First-principles data

Task: estimate the DFT (PBEsol) result for the point defect v$_\text{P}^{×}$ in monoclinic ZnPVO$_5$ (space group C2/c, monoclinic) (32-atom supercell).
Answer: electronic density of states near the Fermi level (within about 0.4 eV) 0.127 states/eV per atom, spin polarisation of the electronic states near the Fermi level 87.61 %, total spin moment m$_s$ of the cell 3 μ_B and largest local magnetic moment (spin contribution) 0.732 μ_B

Task: estimate the DFT (PBEsol) result for YCu3P2 (space group P-3m1).
Answer: electronic density of states near the Fermi level (within about 0.4 eV) 0.116 states/eV per atom

Q: What does DFT-LDA give for monoclinic ReMoB$_4$ (space group Cm, monoclinic)?
A: The electronic density of states near the Fermi level (within about 0.4 eV) is 0.252 states/eV per atom.

Q: What does r2SCAN meta-GGA give for the point defect Mg$_\text{Al}$ in D0c Pt$_3$Al (1 out of 8)?
A: The electronic density of states near the Fermi level (within about 0.4 eV) is 0.530 states/eV per atom.

Q: What does HISS give for Ag substituting for Au in SrCaAuSi3 (space group Fmmm) (1 in 4)?
A: The electronic density of states near the Fermi level (within about 0.4 eV) is 0.126 states/eV per atom.

Q: What does optB88-vdW give for the point defect N$_\text{C}$ (site 1 of 3) in trigonal Ta$_4$Nb$_2$C$_3$ (space group P3m1, trigonal) (1 out of 12)?
A: The electronic density of states near the Fermi level (within about 0.4 eV) is 0.349 states/eV per atom.

Q: What does DFT (PBEsol) give for Ti2Ga (space group I4/mmm)?
A: The electronic density of states near the Fermi level (within about 0.4 eV) is 0.856 states/eV per atom.

Q: What does HSE03 give for the point defect Co$_\text{Pd}$ in monoclinic CaPdSi (space group P2$_1$/c, monoclinic) (1 out of 8)?
A: The electronic density of states near the Fermi level (within about 0.4 eV) is 0.297 states/eV per atom.

Q: What does r²SCAN+SOC give for Al substituting for Nb (5-fold site) in gamma-Nb4N3 (space group I4/mmm) (1 in 20)?
A: The electronic density of states near the Fermi level (within about 0.4 eV) is 0.379 states/eV per atom.

Q: What does DFT (PBEsol) give for the point defect V$_\text{In}^{×}$ in hexagonal Hf$_4$InGeN$_2$ (space group P-6m2, hexagonal) (32-atom supercell)?
A: The electronic density of states near the Fermi level (within about 0.4 eV) is 0.429 states/eV per atom.

Task: estimate the DFT (PBEsol) result for the point defect Pt$_\text{Ag}$ in orthorhombic La$_2$AgCu (space group Pmn2$_1$, orthorhombic) (1 out of 8).
Answer: electronic density of states near the Fermi level (within about 0.4 eV) 0.936 states/eV per atom

Q: What does r²SCAN+SOC give for the point defect Zn$_\text{Si}$ (site 1 of 2) in orthorhombic CaLaAgSi$_3$ (space group Fmmm, orthorhombic) (1 out of 12)?
A: The electronic density of states near the Fermi level (within about 0.4 eV) is 0.336 states/eV per atom.

Q: What does r²SCAN-L give for PdAl6Ge2 (space group P31m)?
A: The electronic density of states near the Fermi level (within about 0.4 eV) is 0.314 states/eV per atom.

Task: estimate the r²SCAN+SOC result for the point defect Cu$_\text{Mg}^{×}$ in monoclinic MgAu$_3$Cu (space group C2/c, monoclinic) (30-atom supercell).
Answer: electronic density of states near the Fermi level (within about 0.4 eV) 0.289 states/eV per atom

Task: estimate the HSE06 hybrid DFT result for monoclinic Ta$_4$Cr$_7$Mo (space group P2/m, monoclinic) (well-separated dopants).
Answer: electronic density of states near the Fermi level (within about 0.4 eV) 0.626 states/eV per atom

Q: What does DFT (PBEsol) give for a neutral In vacancy (site 2 of 3) in CaAg6In6 (space group C2/m) (26-atom cell)?
A: The electronic density of states near the Fermi level (within about 0.4 eV) is 0.366 states/eV per atom.

Task: estimate the r2SCAN meta-GGA result for CrB-type NiB.
Answer: electronic density of states near the Fermi level (within about 0.4 eV) 0.293 states/eV per atom

Task: estimate the HSE06 hybrid DFT result for orthorhombic W$_2$Mo$_2$Ru$_{10}$AgIr (space group Imm2, orthorhombic).
Answer: electronic density of states near the Fermi level (within about 0.4 eV) 0.488 states/eV per atom and ΔE$_{mix}$ vs. Amm2 WMoRu$_5$Ag and Amm2 WMoRu$_5$Ir -13.77 meV atom⁻¹

Task: estimate the HSE06 hybrid DFT result for Zr3Co8In (space group P3m1).
Answer: electronic density of states near the Fermi level (within about 0.4 eV) 0.385 states/eV per atom, spin polarisation of the electronic states near the Fermi level 0.09 % and largest local magnetic moment (spin contribution) 2.008 μ_B

Task: estimate the DFT (PBEsol) result for Li substituting for Mg in SrMg4Y3 (space group P4/mmm) (1 in 16).
Answer: electronic density of states near the Fermi level (within about 0.4 eV) 1.027 states/eV per atom

Task: estimate the r2SCAN meta-GGA result for HfGe (space group Fm-3m).
Answer: electronic density of states near the Fermi level (within about 0.4 eV) 0.220 states/eV per atom

Q: What does HSE06 hybrid DFT give for trigonal TaNbMoP$_3$ (space group P3m1, trigonal)?
A: The electronic density of states near the Fermi level (within about 0.4 eV) is 0.290 states/eV per atom.

Q: What does r²SCAN+SOC give for the point defect C$_\text{i}^{×}$ in orthorhombic Zr$_2$TiN (space group Immm, orthorhombic) (36-atom supercell)?
A: The electronic density of states near the Fermi level (within about 0.4 eV) is 0.636 states/eV per atom.

Task: estimate the HISS result for the point defect Be$_\text{Cu}$ in orthorhombic Ba$_2$CuO$_3$ (space group Immm, orthorhombic) (1 out of 5) (remark: doubtful: a missing or small moment may come from starting with too little spin, or none).
Answer: electronic density of states near the Fermi level (within about 0.4 eV) 0.001 states/eV per atom